Calculated properties

* Ir2PdGa3 (P4/mmm), (110) surface, 4.1 Å film: r2SCAN+D3(BJ)+SOC calculated band gap 0.0 eV
* Mg6SSe5 (No. 12): LDA calculated widest gap near the Fermi level 1.743 eV, calculated gap between filled and empty levels 1.743 eV
* AuSr8P5 (No. 82), As at the P position (site 2 of 2), 1/10 substitution: MACE-MPA-0 (machine-learned potential) substitution energy -0.1 eV
* Bi3Pt2Mg8 (No. 65), neutral missing Pt atom, 26-site supercell: HLE17 density of states within about 0.4 eV of the Fermi level 0.350 states/eV per atom
* Ge9Si5 (No. 8), neutral Si antisite on the Ge site (site 8 of 9), 42-atom supercell, Si-rich conditions: LDA (remark: doubtful: it includes the strain energy of another functional's geometry) defect formation energy 0.1 eV
* ZrRhNiIn (F-43m), neutral Zr vacancy, 32-atom cell: SCAN+rVV10 density of states within about 0.4 eV of the Fermi level 0.732 states/eV per atom
* Sr2Ag3In6 (P31m): HSE density of states within about 0.4 eV of the Fermi level 0.357 states/eV per atom
* In6NP4As (R3), Si substituting for P (site 2 of 2), 1 in 8: GGA-PBEsol substitution energy 1.7 eV
* Cd4ZnSe2Te3 (R3m), (11-20) surface, 6.6 Å film: HSE calculated band gap 2.3 eV
* Sr2SnI6 (C2/m): HSE06+D3 calculated smallest direct gap 3.252 eV, hole mass (harmonic mean over directions) 1.151 m_e
* indium niobate (No. 13): DD-RSH-CAM calculated widest gap near the Fermi level 6.022 eV, calculated gap between filled and empty levels 6.022 eV
* hcp indium: HSE03 density of states within about 0.4 eV of the Fermi level 0.429 states/eV per atom
* Ag6La2Ca (No. 191): GGA-PBEsol density of states within about 0.4 eV of the Fermi level 0.697 states/eV per atom
* Sn2TiZr2Se10 (No. 156), neutral Zr antisite on the Sn site (site 1 of 2), 45-site supercell: HISS calculated widest gap near the Fermi level 0.776 eV, calculated gap between filled and empty levels 0.776 eV
* Ag4LaMg8 (No. 139): HSE density of states within about 0.4 eV of the Fermi level 0.438 states/eV per atom
* HfScGe4 (No. 38), (010)-oriented surface, film 7.6 angstroms in thickness: HSE work function 4.5 eV
* Ca2Mg3Zn (P63/mmc): GGA-PBEsol volume 25 Å³ per atom
* In5P2AsSb2 (Imm2), (100) surface, 8.7 Å film: HISS electron affinity 3.7 eV
* Hf2TiIrO8 (Cmm2): HSE largest spin moment on one atom 0.583 μB
* Fe2Mg (No. 194), (10-10)-oriented surface, film 4.1 angstroms in thickness: EAM (force field) surface energy 0.9 J/m²
* NbTiO4 (No. 8), neutral missing O atom (site 7 of 9), 36-site supercell: HSE12 (remark: doubtful: the run may have ended in a false, metastable or unconverged electronic or spin state) density of states within about 0.4 eV of the Fermi level 0.226 states/eV per atom
* tantalum diselenide (No. 166), 2D sheet, 4-layer stack: LDA density of states within about 0.2 eV of the Fermi level 0.572 states/eV per atom
* β-MgMoO4 (C2/m), Zn substituting for Mo (site 2 of 2), 1 in 4: r2SCAN+rVV10 net spin moment of the cell 4 μB, largest spin moment on one atom 1.435 μB
* ordered InTe0.5Se0.25S0.25 (No. 160), Bi at the Te position (site 1 of 2), 1/8 substitution: r2SCAN+D3(BJ) (remark: doubtful: the moment doesn't fit the electron count, so bands are partly filled on this k-mesh) net spin moment of the cell 0.556 μB, largest spin moment on one atom 0.188 μB